Simulation summary

Within DFT (PBEsol), orthorhombic ordered HfSi0.5Ge0.5 (space group Pmn21, orthorhombic) is found to have a longitudinal speed of sound in a polycrystal of 4.928 km/s, a transverse speed of sound in a polycrystal of 2.826 km/s and an elastic Debye temperature of 361.9 K.
cubic HfAuCuAl (space group F-43m, cubic) was studied in MACE-MPA-0 (machine-learned potential), where its longitudinal speed of sound in a polycrystal equals 3.869 km/s, its transverse speed of sound in a polycrystal equals 1.640 km/s and its elastic Debye temperature equals 216.8 K.
triclinic AgInTeSe (space group P1, triclinic) was studied in DFT (PBEsol), where its longitudinal speed of sound in a polycrystal equals 3.611 km/s, its transverse speed of sound in a polycrystal equals 1.800 km/s and its elastic Debye temperature equals 208.8 K.
orthorhombic Ti3TaNi2 (space group Fmm2, orthorhombic) was studied in DFT (PBEsol), where its longitudinal speed of sound in a polycrystal equals 5.124 km/s, its transverse speed of sound in a polycrystal equals 2.099 km/s and its elastic Debye temperature equals 290.0 K.